First-principles data

With PBEsol on HSE06 geometries, we obtain for an oxygen vacancy adjacent to carbon substituting for oxygen in HfO2 in Pca21, #29 (charge -1, spin 1/2, on the O site with 3 Hf at a mean 2.10 Å and the O site with 4 Hf at a mean 2.18 Å, about C1 symmetry, nucleus: O with 3 Hf at 2.06 to 2.16 Å, 2.09 Å from the atom with the most spin) (remark: this charge is never the stable one; the electron may be partly the host's own) a ¹⁷O Fermi contact term of -8.97 MHz, an A_dip(¹⁷O) (A∥ = A_iso + 2A_dip) of -2.48 MHz, a CQ(¹⁷O) of 1.03 MHz and a site spin magnetisation (Voronoi-cell integration) of 0.040 electrons.
Calculations on a hydrogen interstitial adjacent to a silicon vacancy in α-quartz O2Si in P3221, #154 (charge +1, spin 1, about C1 symmetry, nucleus: O with 1 O at 1.21 Å, part of the defect, 1.21 Å from the atom with the most spin) with DD-PBE0 on HSE06 geometries yield a ¹⁷O Fermi contact term of -50.9 MHz, an A_dip(¹⁷O) (A∥ = A_iso + 2A_dip) of 46.0 MHz, a CQ(¹⁷O) of -8.73 MHz and a site spin magnetisation (Voronoi-cell integration) of 0.960 electrons.
With PBEsol on HSE06 geometries, we obtain for a tungsten interstitial in corundum (Al2O3) (charge +1, spin 1/2, about Ci symmetry, nucleus: O with 4 Al at 1.87 to 2.14 Å and 1 W at 2.15 Å, 2.15 Å from the atom with the most spin, mean of 2 alike) a ¹⁷O Fermi contact term of 1.02 MHz, an A_dip(¹⁷O) (A∥ = A_iso + 2A_dip) of -3.12 MHz, a CQ(¹⁷O) of 1.74 MHz and a site spin magnetisation (Voronoi-cell integration) of 0.026 electrons.